crystal  space group  theory  remark  result
orthorhombic Ag$_3$HfCl$_8$  C222, orthorhombic  r2SCAN+rVV10  -  mean Bader effective charge Q$_B$ of Ag 0.72 e; mean Bader effective charge Q$_B$ of Hf 2.50 e; mean Bader effective charge Q$_B$ of Cl -0.58 e
hexagonal Y$_3$RhPt$_2$Sn$_3$  P$\bar{6}$2m, hexagonal  DFT (r2SCAN)  -  K$_0$ 118 GPa
cubic Pd$_2$Pt$_6$B  Fm$\bar{3}$m, cubic  DFT (r2SCAN)  -  average Bader volume of Pd 14.5 Å3; average Bader volume of Pt 16.2 Å3; average Bader volume of B 4.6 Å3
monoclinic Li$_8$CdTl$_3$  Cm, monoclinic  DFT (r2SCAN)  -  ħω_p 5.09 eV; r.m.s. Fermi speed 7.69 ×10⁵ m/s; ρ$_0$ × λ 15.5 ×10⁻¹⁶ Ω m²; lowest plasma frequency ω$_p$ 4.32 eV; max. plasma freq. 5.86 eV; resistivity–mean free path product along the best axis 12.3 ×10⁻¹⁶ Ω m²
tetragonal Sr$_{10}$As$_4$O$_3$  I4/mmm, tetragonal  r2SCAN+rVV10  metallic, and in good metals electrons carry most of the heat  bulk/shear modulus ratio 1.77; compressional wave velocity 4.28 km s⁻¹; v$_t$ 2.43 km s⁻¹; Debye-averaged speed of sound 2.70 km s⁻¹; Debye temperature (Θ$_D$) 273 K; κ$_{min}$ 0.58 W m-1 K-1
triclinic MgZn$_6$V$_{12}$O$_{24}$  P1, triclinic  r2SCAN+U  -  convex hull distance ΔE$_{hull}$ 68 meV atom⁻¹; calculated density 5.19 g/cm3
monoclinic CH$_3$NH$_3$InI$_3$  Pm, monoclinic  r2SCAN+rVV10  -  calculated E$_g$ 0.00 eV
MgCoFe2Ti3(PO4)6  P1  hybrid DFT (HSE06)  -  maximum absolute site-projected moment within Fe spheres 3.47 μB; maximum absolute site-projected moment within Co spheres 2.60 μB; maximum absolute site-projected moment within Ti spheres 0.68 μB
monoclinic SrAu$_6$In$_2$Al$_2$  C2/m, monoclinic  DFT (r2SCAN)  -  mean Bader effective charge Q$_B$ of Sr 1.46 e; mean Bader effective charge Q$_B$ of Au -1.01 e; mean Bader effective charge Q$_B$ of In 0.57 e; mean Bader effective charge Q$_B$ of Al 1.74 e
orthorhombic Ti$_3$Nb$_2$Ir  Cmmm, orthorhombic  DFT (r2SCAN)  -  ε$_2$ at 3 eV excluding the intraband (Drude) term 18; ε$_2$ at 5 eV excluding the intraband (Drude) term 11
YPd3  I4/mmm  DFT (r2SCAN)  -  average Bader volume of Y 13.3 Å3; average Bader volume of Pd 18.6 Å3
orthorhombic Sc$_3$Ga$_2$Al  Cmmm, orthorhombic  DFT (r2SCAN)  -  volume-specific absorption cross-section σ$_{abs}$/V of a small sphere in H₂O (400–700 nm) 13 μm²/μm³; volume-specific absorption cross-section σ$_{abs}$/V of a small sphere in H₂O (700–1350 nm) 3.1 μm²/μm³